Computed values

| formula | symmetry | system | method | calculated maximum bandgap in the neighbourhood of the Fermi energy [eV] | calculated energy gap between occupied and unoccupied states [eV] |
|---|---|---|---|---|---|
| InGa2AlO6 | Cm | point defect Si(Ga) (site 1 of 2), on 1 of 6 sublattice sites | DFT (r2SCAN) | 2.864 | 0.000 |